Calculated properties

Compound	Case	Functional	Remark	Reaction barrier [eV]	Energy of reaction to the adsorbed products [eV]	ΔE_rxn to the separated products [eV]	ΔE_des (gaseous product) [eV]
amorphous HfO2 with 6.7×10¹⁴ OH/cm²	reaction C6H5FN* + H* → FC6H4NH2 at a full inhibitor layer of FC6H4NH2 (bound by FC6H4NH2 + OH* → C6H5NF* + H2O; 3.3 per nm²), surface cell area 1.19 nm²	optB88-vdW//r²SCAN+rVV10	r2SCAN+rVV10 missed its lab check on layers' densities and losses; one patch of a glass that a learned potential made	1.04	0.55	1.61	1.07